| Crystal | Space group | Method | Volume [Å³ per atom] |
|---|---|---|---|
| CeAlH6 | No. 148 | r2SCAN meta-GGA | 9 |
| Ba5P3 | P63/mcm | r2SCAN+rVV10 | 35 |
| Cs6Cl5 | No. 12 | r2SCAN+rVV10 | 46 |
| C14H16CoO9 | No. 2 | r2SCAN+rVV10 | 9 |